Calculated properties

We ran MACE-MPA-0 (machine-learned potential) on Co-site Mn (MnCo) in intermetallic NbIrCo2 [P4/mmm] (1 in every 16 substituted) and found that its substitution energy is 0.28 eV.
We ran r2SCAN+SOC on Pb substituting for Ti in TiAl2 [C2/m] (1 in 18) (remark: doubtful: it includes the strain energy of another functional's geometry) and found that its substitution energy is 3.89 eV.
When Hg substituting for In in InGaAl4Sb6 [Pm] (1 in 4) is calculated with r2SCAN+rVV10 (remark: doubtful), the substitution energy is 1.00 eV.
When Se-site Br (BrSe) (6-fold site) in As8Se3 [R-3m] (1 in every 12 substituted) is calculated with mBEEF (remark: doubtful: it includes the strain energy of another functional's geometry), the substitution energy is 0.25 eV.